Calculated properties

Calculations on Cs3BiF6 in P2_1/c with r²SCAN yield a ΔEf of -2.83 eV atom⁻¹. With r2SCAN+rVV10, we obtain for K3YAc2Se6 in C2/m a closest Y–Se contact distance of 2.90 Å, a closest Ac–Se contact distance of 3.08 Å and a closest K–Se contact distance of 3.27 Å. Calculations on Ag6TeS2 in C2/c with HSE06 yield a calculated E_gap of 0.91 eV. With HSE06, we obtain for EuAl2Te4 in P4/nbm a calculated E_gap of 1.81 eV. Calculations on TmRuB2 in Pnma with r²SCAN yield a lightness in the CIE L*a*b* color space of 77, a CIE 1976 a* coordinate of -3, a CIELAB b* of 10 and a CIELAB chroma C* of 10. Calculations on Cs8OCl3F3 in R-3m with r2SCAN+rVV10 yield a ΔEf of -2.31 eV atom⁻¹. With r2SCAN+rVV10, we obtain for PtAu2F6 in P2_1/c a calculated minimum direct band gap of 0.89 eV and a calculated E_gap with SO coupling of 0.62 eV. With r²SCAN, we obtain for Sr4Mg3Ag2 in C2/m a ΔEf of -0.13 eV atom⁻¹.